Calculated properties

rVV10 gives a sheet of monoclinic ScBi$_{2}$SbTe$_{6}$ (space group Pm) (1 layer) a theoretical E$_{g}$ (direct) of 1.174 eV.
optB88-vdW gives the monoclinic LiSnBr$_{3}$(010) surface (space group P2$_{1}$/m) (4.3 Å film) an electron affinity χ of 3.22 eV.
SevenNet-0 (machine-learned potential) predicts that the trigonal Zr$_{2}$TaC$_{2}$N(11-20) surface (space group P3m1) (8.1 Å film) has a surface energy γ of 2.42 J/m^2.
PET-OMat-S (machine-learned potential) predicts that the rhombohedral Rh$_{2}$Ni$_{3}$(0001) surface (space group R-3m) (10.3 Å film) has a surface energy γ of 2.06 J/m^2.
HSE06 gives orthorhombic Ti$_{5}$Al$_{11}$ (space group Pmm2) a density of electronic states g(E) within roughly 0.4 eV on either side of the Fermi level of 0.426 states/eV per atom.
PBEsol gives neutral Va$_{Si}$ (site 3 of 3) in orthorhombic GeSi$_{2}$ (space group Fmmm) (60-atom cell) an avg. 1NN radial relaxation around the defect (+ outward, − inward) of -0.333 angstrom and a largest displacement magnitude among host-lattice atoms of 0.378 angstrom.
r2SCAN gives the rhombohedral Mg$_{8}$ScPt$_{6}$(0001) surface (space group R-3) (10.8 Å film) a surface energy γ of 0.99 J/m^2.
rev-vdW-DF2 predicts that orthorhombic YAl (space group Cmcm) has a density of electronic states g(E) within roughly 0.2 eV on either side of the Fermi level of 1.172 states/eV per atom and a mean magnitude of the group velocity on the Fermi surface of 2.703 10⁵ m/s.
PBEsol gives the tetragonal Sr$_{2}$Pt$_{4}$Si$_{3}$(100) surface (space group I-4m2) (6.2 Å film) a work function Φ of 3.85 eV.
PBEsol predicts that rhombohedral Co$_{2}$Pd$_{2}$Ni (space group R3m) has a c$_{13}$ of 133.6 GPa, a c$_{33}$ of 378.7 GPa, a c$_{44}$ of 72.69 GPa, a largest atomic spin magnetic moment of 1.831 Bohr magnetons, a Poisson's ratio from the Hill-averaged bulk and shear moduli of 0.315 and an aggregate compressional wave velocity V$_{P}$ of 5.696 km/s.
PBEsol predicts that LiSrMgSiN3 (space group C2/m) has an aggregate shear-wave velocity V$_{S}$ of 4.388 km/s and a θ$_{D}$ from elastic constants of 626.6 K.
rev-vdW-DF2 gives Tl2SnF2Br4 (space group C2/m) a heat of formation of -1.43 eV/atom.